Calculated properties

Within PBEsol on r²SCAN+rVV10 geometries, a polar o-phase (Pca21) HfO₂ (011) film with 8 layers of metal ions and vacuum on both sides (c-axis polarization, 1 NH₃ added to each side of the slab, in-plane cell area 37 Å²) (remark: not checked against measurements) is found to have an E(parent bulk) − E(monoclinic P21/c bulk) of 60.0 meV per cation.
a polar o-phase (Pca21) Hf₀.₅Zr₀.₅O₂ (001) film with 6 layers of metal ions and vacuum on both sides (polar axis along [001], Hf and Zr ordered in alternate layers, 1×2 supercell, F⁻ adsorbates (positive face) paired with substitutional F_O (negative face), 3 of each per 53 Å²) was studied in LDA on r²SCAN+rVV10 geometries (remark: not checked against measurements), where its E(parent bulk) − E(monoclinic P21/c bulk) equals 43.9 meV per cation.
a free-standing (112) slab of tetragonal (P42/nmc) ZrO₂ with 8 cation layers (Miller indices referred to a 3.6 × 3.6 × 5.2 Å cell, 1 NH₃ adsorbed per 37 Å² surface cell on each side) was studied in LDA on r²SCAN+rVV10 geometries (remark: not checked against measurements), where its E(parent bulk) − E(monoclinic P21/c bulk) equals 54.7 meV per cation.